Calculated properties

According to DFT-PBEsol, Ta6FeRu in Amm2 (1 + 1 superlattice) has a computed band gap of 0.0 eV.
According to DFT-PBEsol, rhombohedral ZrMnZn₃Cu in No. 160 has a computed band gap of 0.0 eV.
According to DFT-HSE06, cubic LaOH in No. 216 has a computed band gap of 4.8 eV.
At the HSEsol level, orthorhombic MgAlGaSe₄ in No. 16 (1/1 superlattice) shows a computed band gap of 2.3 eV.
At the HISS level, tetragonal Y₂RuZnB in No. 123 shows a computed band gap of 0.0 eV.
According to DFT-HSE06, rhombohedral Cu₂SiGeAs₂Te₂ in No. 160 (2/2 superlattice) has a computed band gap of 0.0 eV.
According to DFT-r2SCAN, cubic Nb₃Co in No. 223 has a computed band gap of 0.0 eV.
According to WC, CaMgCu2 in P4/mmm has a computed band gap of 0.0 eV.
At the r2SCAN+D3(BJ) level, trigonal NbSeS in No. 156 (1/1 superlattice) shows a computed band gap of 0.0 eV.
According to DFT-HSE06, tetragonal Ni₂Al₃ in No. 139 has a computed band gap of 0.0 eV.
At the DFT-HSE06 level, B2 MgY in No. 221 shows a computed band gap of 0.0 eV.
According to HISS, orthorhombic TiRhCu₂Ni₂ in No. 44 (1/1 superlattice) has a computed band gap of 0.0 eV.